DFT results

formula	theory	remark	dissociation energy at 0 K [eV]
SiH2FBr⁻(g) → SiHFBr⁻(g) + H(g)	ωB97M-V//ωB97X-D3(BJ)	not checked against measurements	1.72